Calculated properties

Calculations on Sr4P (Pm-3m) with r2SCAN+rVV10 yield a mean Bader effective charge QB of Sr of 0.55 e and a mean Bader effective charge QB of P of -2.20 e.
Calculations on MgInGa4 (F-43m) with DFT-r2SCAN yield a mean Bader effective charge QB of Mg of 1.51 e, a mean Bader effective charge QB of In of 0.02 e and a mean Bader effective charge QB of Ga of -0.38 e.